According to an optimally tuned hybrid (PBE-based), ZnIn2SnP4 in I-42m, No. 121 has a SR exact-exchange weight from optimal tuning of 22.0 % and a spread Ω of the Wannier function used in the optimal tuning of 3.44 Å².
According to r²SCAN+rVV10, La2AlSb4 in P-4m2 (remark: another defect is cheaper) has a minimum swap energy ΔE_swap over pairs of unlike atoms of 2.11 eV.
According to PBE0, Bi24V2O41 in P222, No. 16 has a formation energy from the elements of -1.29 eV/atom.
Measurements on Sb2Te3 (R-3m) find a density of 6.44 g/cm³ (298 K). According to r²SCAN+D4, rhombohedral Sb2Te3 in R-3m has a crystal density of 6.28 g/cm3 and an energy relative to competing phases of -36 meV/atom.